Formula; Case; Functional; Remark; XPS chemical shift ΔE_b of the In 3d level relative to its mean in the defect-free film [eV]
non-crystalline InGaZnO₄; "In atom (neighbours O at 1.99, 2.02, 2.07 and 2.23 Å; nearest metal Zn at 2.97 Å; 2.47 Å from the defect) at an O vacancy (charge +2; the missing O was bonded to 1 In, 1 Ga and 1 Zn; nearest metals Ga at 2.1 Å, Zn at 2.1 Å, In at 2.5 Å, Ga at 3.0 Å and Zn at 3.4 Å)"; r2SCAN ΔSCF; "not checked against measurements; a learned potential made the glass; without the cell's charged background, about 0.2 eV higher per unit of positive charge"; 0.25